Compound & Symmetry & System & Functional & Remark & Result \\
\hline
diffusion of the pair of substitutional P and a vacancy on Ni sites along the coincidence interface of NiAl(110) with Si-terminated 3C-SiC(111) & - & matched at 10:14 surface cells, rotated by 10.9°, SiC strained by 1.4% and -0.6% & RPBE & the same calculation in r2SCAN missed its lab check; an idealized interface & energy of the defect at the boundary minus that of the same defect in bulk NiAl -1.60 eV \\
the reaction 1/2 [RhCl(PF3)2]2(g) + 1/6 SiH4(g) → Rh(s) + 2 PF3(g) + 1/6 SiCl2(g) + 2/3 HCl(g) & - & - & r2SCAN+rVV10//rev-vdW-DF2 & this method missed its lab check, putting depositions too far uphill & reaction free energy ΔG(T = 200 °C, p$_{i}$ = 1 bar for each gas) -0.17 eV \\
amorphous Al2SiO5 & - & reaction Si-O + HCl → Si-Cl + H-O of one molecule with one Si-O bond, lowest found in a search over such bonds & rev-vdW-DF2 on r2SCAN+rVV10 geometries & the same calculation in r2SCAN+rVV10 missed its lab check on reaction energies; a learned potential made the glass; the search is unsure in glasses with a metal & reaction energy relative to the gas-phase molecule and the pristine glass (negative = exothermic) 0.20 eV \\
4H-SiC & - & complex formed by an interstitial fluorine atom and a silicon-on-carbon antisite (F$_{\mathrm{i}}$–Si$_{\mathrm{C}}$), k configuration on the C sublattice, M(q = +3) = 0 μ_B, M(q = +2) = 1 μ_B & DD-r2SCAN + one-dimensional multiphonon theory with HSE06 coupling & one charge is never the lowest (negative U); the repulsion is overstated; such values missed their lab check badly, and real capture can be far faster & direct MPE hole capture cross section at 300 K (initial charge +2) 5e-21 cm² \\
non-crystalline Ga-Zn oxide of metal composition Ga:Zn = 5:1 & - & Ga atom (bonded to 6 O; 3.63 Å from the defect) at an O vacancy with two H 2.7 and 4.2 Å away (charge +2; as one H on metal and a hydroxyl; the missing O was bonded to 3 Ga; the metals nearest to the vacant site are Ga at 2.0 Å, Ga at 2.1 Å, Ga at 2.4 Å, Ga at 2.8 Å and Ga at 3.4 Å) & r2SCAN meta-GGA & not checked against measurements; a learned potential made the glass; without the cell's charged background, about 0.2 eV higher per unit of positive charge; with the core hole its sign may differ & ΔE$_{B}$(Ga 1s, initial state) with respect to the pristine-film Ga average -0.58 eV; defect-induced initial-state shift in the Ga 1s binding energy of the same atom -0.24 eV \\
CHCHO adsorbed on Ir(100) & - & - & rev-vdW-DF2 & this method missed its lab check & formation energy relative to CH$_{4}$(g), H$_{2}$O(g) and H$_{2}$(g) 1.52 eV \\
(0001)-oriented β-Si$_{3}$N$_{4}$ with 6.0 NH$_{2}$ and 6.0 NH surface species per nm² & - & band of the wag of CH2 bonded to C and Si (mixed with the bend of NH bonded to two Si; one mode per cell) at the reacting site after the step N-H* + Si(nPr)(OMe)3 → N-Si(nPr)(OMe)2* + MeOH, 1.5 nm² supercell & rev-vdW-DF2 & not checked against measurements; the product may have lower forms & I$_{IR}$ per cell (E ⊥ surface) 20 km/mol \\
bare (110)-oriented tungsten surface & - & C atom (bonded to 3 H and C; 2.8 Å above the adsorbate-free surface's top heavy atom) of intact adsorbed ZnEt2, adsorbed at an areal density of 0.88/nm² & RPBE ΔSCF on r2SCAN+rVV10 geometries & not checked against measurements; at best metastable, as a reacted form is lower & C 1s core-level shift vs. C bonded to 3 H and C in gaseous DEZ (adsorbate-free surface work function added) -1.24 eV \\
gaseous WF2Cl & - & name: chlorodifluorotungsten & binary-encounter-Bethe (BEB) theory on G0W0 levels//ωB97X-D3(BJ) & not checked against measurements & electron-impact TICS at 70 eV 10.6 Å²; electron-impact TICS at 100 eV 10.6 Å²; electron-impact TICS at 200 eV 8.84 Å²; electron-impact TICS at 500 eV 5.44 Å²; electron-impact TICS at 1000 eV 3.37 Å² \\
gas-phase protolysis Pt(CH3)CpCl2 + HCl → PtCpCl3 + CH4 & - & - & ωB97M-V//ωB97X-D3(BJ) & - & Eckart tunneling coefficient of the highest-lying transition state at 100 °C 1; Eckart tunneling coefficient of the highest-lying transition state at 200 °C 1; Eckart tunneling coefficient of the highest-lying transition state at 300 °C 1; Eckart tunneling coefficient of the highest-lying transition state at 400 °C 1 \\
Al on Si's site near the interface of nitrided SiO2 on the polar faces of 4H-SiC & - & 0.5 Å from interface 1 into the 4H-SiC, Si-face (0001) 4H-SiC in contact with nitrided SiO$_{2}$ & TASK & one site in one model; one charge is only metastable; the same calculation in HSE06 missed its lab check & thermodynamic charge-state transition energy (0/-1) measured from the valence band top of 4H-SiC -0.02 eV \\
reactant complex of the gas-phase ligand exchange Sc(N(CH3)2)3 + SiH2Cl2 → Sc(N(CH3)2)2Cl + SiH2ClN(CH3)2 & - & in the singlet electronic state & ωB97X-D3(BJ) & - & S − ΣS(free reactants) at 298 K, 1 bar -187.9 J/(mol K); Sc···Si separation in the additional bonding contact between the reactants 2.96 Å; Sc–Si Mayer BO (additional inter-reactant bond) 0.20; Sc···H separation in the additional bonding contact between the reactants 1.99 Å; Sc–H Mayer BO (additional inter-reactant bond) 0.42; sum of Hirshfeld charges on the atoms of the first reactant 0.24 e \\
tetragonal SrTiO$_{3}$ & - & rhenium on the titanium site (Re$_{\mathrm{Ti}}$), charge 0, spin 3/2, about C4h symmetry, nucleus: Ti with 6 O at 1.93 to 1.96 Å, 3.92 Å from the atom with the most spin, mean of 6 alike & HSE06 hybrid DFT & hardly checked against measurements for such a metal; some of the distortion may be the host's own; the orbital term is left out, and may be large & dipolar hyperfine constant T for ⁴⁷Ti (A∥ = a$_{iso}$ + 2T) -0.12 MHz \\
wurtzite AlN & - & complex formed by yttrium on the aluminum site and silicon on the aluminum site (Y$_{\mathrm{Al}}$–Si$_{\mathrm{Al}}$), charge +1, C1 symmetry, atom: the defect's Si, with 4 N as neighbours & RPBE at r2SCAN's lattice & - & ω$_{E}$ (stiffest axis, all other atoms clamped) 579 cm⁻¹ \\
Sc in place of one Mo atom 3.0 Å below the Mo(100) surface & - & - & RPBE on rescaled rev-vdW-DF2 geometries & the same calculation in rev-vdW-DF2 missed its lab check on pure metals & E$_{sub}$ (Sc replacing Mo, solid Sc and Mo as references) -0.08 eV; E$_{segr}$ from a like site at 4.6 Å depth to this site (negative if exothermic) -0.56 eV \\
amorphous In-Ga oxide (In:Ga = 2:1) & - & O atom (bonded to 3 In; 3.08 Å from the defect) at an O vacancy with one H 4.4 Å away (charge +1; as H on metal; the missing O was bonded to 1 In and 2 Ga; the metals nearest to the vacant site are Ga at 2.1 Å, Ga at 2.5 Å, In at 2.7 Å, In at 3.1 Å and Ga at 3.2 Å) & LAK on r2SCAN geometries & such values missed their lab check; a learned potential made the glass & ¹⁷O quadrupolar coupling constant C_Q -2.12 MHz \\
fivefold site of ScF$_{3}$(100) & - & ligand transfer F* + SiCl4 → Cl* + SiFCl3, which hands Cl to a top Sc atom (originally bonded to 5 F), surface unit cell of 1.62 nm² & HSE06-D3(BJ)//r2SCAN+rVV10 & r2SCAN+rVV10 missed its lab check on barriers & E$_{a}$ from the adsorbed state 0.36 eV; apparent activation barrier relative to the separated reactants -0.32 eV; reverse barrier from the adsorbed products 0.46 eV \\
Ba-substituted Pbca HfO$_{2}$ (antipolar orthorhombic), Ba/(all cations) = 6.25%, compensating O vacancy site fraction = 3.12% & - & epitaxial constraint: polar phase (001), biaxial strain 0%, orientation of lowest energy for this phase, 1 SQS, Hf$_{30}$Ba$_{2}$O$_{62}$ & r2SCAN meta-GGA & not checked against measurements & film energy relative to the polar orthorhombic phase (Pca2_1) film -23.7 meV per formula unit \\
non-crystalline In-Zn oxide of metal composition In:Zn = 5:1 & - & H atom (neighbours In at 1.75 Å (which has 4 O), In at 2.37 Å (4 O); nearest O at 2.58 and 2.71 Å) at an O vacancy with one H 2.1 Å away (charge -1; as H on metal; the missing O was bonded to 3 In; the metals nearest to the vacant site are In at 1.7 Å, In at 1.8 Å, In at 2.2 Å, In at 3.6 Å and In at 3.9 Å) & r2SCAN meta-GGA & such values missed their lab check, which had only other elements; a learned potential made the glass; the structure isn't a minimum in HSE06; metals trap two of the electrons, and in HSE06 such forms are almost never as stable as charge +1 & C_Q(²H) 0.049 MHz; asymmetry η$_{Q}$ of the quadrupole coupling tensor 0.29 \\
α-quartz SiO2(10-10) with 7.6 vicinal silanols per nm² & - & ordered monolayer of the silanetriol C4H12O3Si (O-H* + R-Si(OH)3 → O-Si(OH)2R* + H2O, R = butyl), 3.82 molecules per nm², 1 per cell & rev-vdW-DF2 & this kind of calculation missed its lab check; the silanes aren't cross-linked & ML thickness (top atom of uncoated substrate to top atom of film, leaving out H) 5.4 Å \\
anatase TiO$_{2}$ & #141 & nitrogen on the oxygen site (N$_{\mathrm{O}}$), net magnetization 0 μB (q = +5), 1 μB (q = +4) & HISS & it has rearranged away from the named sites; one charge is never the lowest (negative U); an unsure charge correction; the host also self-traps holes; such barriers missed their lab check, and real ones can be far lower & classical hole-capture energy barrier from the crossing of the configuration-coordinate curves, initial charge +4 0.15 eV; activation barrier for capture of a hole at charge +4, Marcus model 0.14 eV \\
Ge(GeH$_{3}$)$_{2}$(OH)-H + HO$_{2}$⁻ reaction (aqueous Ge–H oxidation, Ge cluster model) & - & 3 additional explicit water molecules, 1 M etchant, stepwise oxidation, alternative to the lowest pathway found & ωB97M-V/C-PCM//B3LYP-D4 & this method missed its lab check; rough, as a constrained structure stands in for a saddle; probably too high, as this functional overestimates saddles with a long O-O bond; ωB97M-V's barriers for Ge and SiGe are far above those from measured etch rates & largest free energy barrier at 25 °C measured from the reactants or any preceding minimum 112.0 kJ mol⁻¹ \\
hydroxylated α-Al$_{2}$O$_{3}$ (0001) facet with bridge-bonded OH at a surface concentration of 15.3/nm² & - & O atom (in C4H10AlO4; bonded to 2 O) of the adsorbed product of the step O-AlMe(OiPr)* + O3 → O-AlMe(OCMe2-OOOH)* (earlier: AlMe2(OiPr) monomer binds at O-H and loses Me as CH4), adsorbed at an areal density of 0.73/nm² & HSE06 ΔSCF on r2SCAN+rVV10 geometries & its lab check passed, but had no case like this; the product may have lower forms; less sure, as electrons probably drifted into a level that the hole pulls down & O 1s binding energy (referenced to the vacuum level of the adsorbate-free surface, calibrated to one measured line) 539.06 eV; O 1s binding energy shift relative to the substrate peak 4.90 eV \\
Zn/Hf co-substituted wurtzite GaN with cation-site fractions of 16.7% Zn and 16.7% Hf & - & film orientation (0001), -2% biaxial strain, single quasi-random Ga$_{32}$Zn$_{8}$Hf$_{8}$N$_{48}$ supercell, lowest unconstrained path located for switching 48 formula units & r2SCAN+rVV10 & - & volume per cation at the transition state 23.92 Å^3; c/a at the transition state 1.696; computed E$_{g}$ (at the transition state) 1.77 eV \\